DFT results

## CrIr2Rh [I4/mmm]
PET-OMat-S (machine-learned potential) results
formation energy from the elements: -0.14 eV per atom

## TiCrMnAl (110) [F-43m], 6.3-Å-thick slab
r2SCAN meta-GGA results
remark: doubtful
calculated band gap E_g: 0.00 eV

## MnZrS3 (001) [P2_1/m], 14.4-Å-thick slab
r2SCAN meta-GGA results
VBM depth below vacuum: 5.57 eV

## Y2ScIrGa3Ge2 [Amm2]
r2SCAN meta-GGA results
formation energy from the elements: -0.89 eV per atom

## SrRh6GeAs3 [P-6m2], neutral missing rhodium atom (11-fold site), 33-atom supercell, referenced to the pure elements
MACE-MPA-0 (machine-learned potential) results
defect formation enthalpy ΔH_f: 1.36 eV

## Cu3Sn [I4/mmm], neutral carbon interstitial defect, simulation box of 32 atoms
HSE06 hybrid DFT results
average DOS within approximately ±0.4 eV of the Fermi level: 0.231 states/eV per atom

## WMoRu4Ir2 [Amm2], neutral Mo vacancy, 32-atom cell
r2SCAN meta-GGA results
average DOS within approximately ±0.4 eV of the Fermi level: 0.800 states/eV per atom

## L12 VRh3, tin on the vanadium site, sublattice concentration 1/8
DFT (PBEsol) results
substitutional energy: 0.29 eV

## Sr2Pd2Ga, (100)-oriented film, thickness ≈ 10 Å, indices referred to the ordered cell, Ca substituted for the outermost Sr
DFT (PBEsol) results
WF: 3.19 eV

## Sc2TaNbO8 [Immm]
DFT (PBEsol) results
calculated density: 5.765 g/cm^3
mean nearest-neighbour distance: 1.992 Å
unit-cell edge length a: 6.223 Å
lattice constant b: 6.653 Å
c-axis length: 6.843 Å
average nearest-neighbor distance around Ta (CN = 6): 1.994 Å

## SrScPt2In [I-4m2], niobium on the scandium site, sublattice concentration 1/5
r2SCAN meta-GGA results
substitutional energy: 1.84 eV

## TaPdTe2 [P2_1/c]
vdW-DF3-opt2 results
remark: doubtful: it includes the strain energy of another functional's geometry
formation energy from the elements: -0.30 eV per atom